Calculations on a Si atom (bonded to 4 O at 1.59 to 1.62 Å; 4.3 Å into the amorphous SiO2 from the interface at the Si face (0001) of 4H-SiC) in a stack of SiO2 on the polar planes of SiC (4H polytype, model 3) with HSE06 ΔSCF (remark: atoms' shifts narrowly missed their lab check; one small model of the interface; the frozen core made Si's shifts 12% too large in test molecules; includes this model's interface dipole) yield a Si 2p BE shift (reference: mean peak position inside the 4H-SiC) of 2.63 eV.
Calculations on a Si atom (bonded to 2 O at 1.62 to 1.65 Å and 2 Si at 2.34 to 2.38 Å; 2.3 Å into the Si from the interface) in a stack of Si(001)–SiO2 interface model 4 with HSE06 ΔSCF (remark: atoms' shifts narrowly missed their lab check; one small model of the interface; the frozen core made Si's shifts 12% too large in test molecules) yield a Si 2p binding energy shift relative to the average inside the Si layer of 1.69 eV.